Simulation summary

1. Zr3CN2 (P-3m1): DFT-PBE (remark: doubtful: it includes the strain energy of another functional's geometry) heat of formation -1.51 eV per atom
2. NbMoReS6 (Cm): r2SCAN+D3(BJ) heat of formation -1.07 eV per atom
3. ordered Sn0.0625Ge0.0625Si0.875 (Amm2): DFT-PBE heat of formation 0.04 eV per atom
4. ordered PdSi0.25Ge0.75 (I4mm): DFT (LDA) (remark: doubtful: it includes the strain energy of another functional's geometry) heat of formation -0.47 eV per atom
5. WTaSTe3 (Pm): DFT (r2SCAN) (remark: doubtful: it includes the strain energy of another functional's geometry) heat of formation -0.36 eV per atom
6. CsCl-type ruthenium aluminide: PET-OMat-S (machine-learned potential) heat of formation -0.63 eV per atom [measured: formation enthalpy -120 kJ/mol]
7. Li2NbOsO6 (R-3): SevenNet-0 (machine-learned potential) heat of formation -1.92 eV per atom
8. Ti2CuAl (Pmmm): PET-OMAD-S (machine-learned potential) heat of formation -0.23 eV per atom
9. MgZnGe2O6 (Cm): DFT-PBEsol heat of formation -1.88 eV per atom
10. CGeSi4 (Imm2): PET-OMat-S (machine-learned potential) heat of formation 0.25 eV per atom
11. orthorhombic cadmium stannate: optB88-vdW heat of formation -1.52 eV per atom
12. GaB2As3 (Cmc21): DFT-PBEsol heat of formation -0.03 eV per atom
13. Sr2HfZrS2O4 (I4/m): MACE-MPA-0 (machine-learned potential) heat of formation -2.81 eV per atom
14. TaSi (P63/mmc): DFT (r2SCAN) (remark: doubtful: it includes the strain energy of another functional's geometry) heat of formation 0.24 eV per atom
15. InAlS3 (R32): r2SCAN+D3(BJ) heat of formation -1.05 eV per atom
16. AlB2N2P (Cm): r2SCAN+rVV10 heat of formation -0.61 eV per atom